Formula & Case & Method & Remark & Static permittivity perpendicular to c (at fixed strain) & Static permittivity along c (at fixed strain) \\
\hline
Mg-Ta co-doped wurtzite AlN with 4.17% Mg and 2.08% Ta on the cation sites & fully relaxed, single Al$_{45}$Mg$_2$TaN$_{48}$ SQS & r²SCAN+rVV10 & - & 7.96 & 9.59 \\
Zn-Hf co-doped wurtzite GaN with 8.33% Zn and 8.33% Hf on the cation sites & fully relaxed, single Ga$_{40}$Zn$_4$Hf$_4$N$_{48}$ SQS & GGA-PBEsol & not checked against measurements & 10.75 & 13.17 \\
Mg-Ti co-doped wurtzite GaN with 12.5% Mg and 12.5% Ti on the cation sites & fully relaxed, single Ga$_{36}$Mg$_6$Ti$_6$N$_{48}$ SQS & GGA-PBEsol & not checked against measurements & 11.21 & 13.15 \\
wurtzite GaN with La on 33.3% of the cation sites & (0001) film at +2% biaxial strain, one quasi-random Ga32La16N48 cell & r2SCAN meta-GGA & not checked against measurements & 17.93 & 23.51 \\
GaN (wurtzite), Lu content 4.17% of cation sites & fully relaxed, single Ga$_{46}$Lu$_2$N$_{48}$ SQS & DFT-LDA & not checked against measurements & 9.87 & 10.93 \\
wurtzite-structure ZnO with 4.17% cation-site occupancy by titanium and 4.17% charge-compensating metal-site vacancies & fully relaxed, single Zn$_{44}$Ti$_2$O$_{48}$ SQS & r2SCAN meta-GGA & not checked against measurements & 8.85 & 10.37 \\
GaN (wurtzite), Y content 16.7% of cation sites & (0001) film, 0% biaxial strain, one Ga$_{40}$Y$_8$N$_{48}$ SQS & r2SCAN meta-GGA & not checked against measurements & 10.71 & 12.65 \\
wurtzite ZnO with Be on 33.3% of the cation sites & stress-free, one quasi-random Zn32Be16O48 cell & DFT-LDA & not checked against measurements & 8.91 & 9.50 \\
oxygen-doped wurtzite Al$_{0.67}$Sc$_{0.33}$N (12.5% of the anion sites) with 4.17% compensating cation vacancies & fully relaxed, single Al$_{30}$Sc$_{16}$N$_{42}$O$_6$ SQS & GGA-PBEsol & - & 9.60 & 13.87 \\
wurtzite GaN doped with Sc (33.3% of all cation sites), with the dopants filling adjacent c-planes in sequence & Ga$_{32}$Sc$_{16}$N$_{48}$ cell at its equilibrium lattice parameters & r²SCAN+rVV10 & not checked against measurements & 10.92 & 11.81 \\
Ga$_{0.75}$Sc$_{0.25}$N (wurtzite), Lu content 4.17% of cation sites & fully relaxed, single Ga$_{34}$Sc$_{12}$Lu$_2$N$_{48}$ SQS & r²SCAN+rVV10 & not checked against measurements & 10.52 & 12.84 \\
Zn-Si co-doped wurtzite AlN with 8.33% Zn and 8.33% Si on the cation sites & (0001) film, -1% biaxial strain, one Al$_{40}$Zn$_4$Si$_4$N$_{48}$ SQS & DFT-LDA & not checked against measurements & 8.29 & 9.74 \\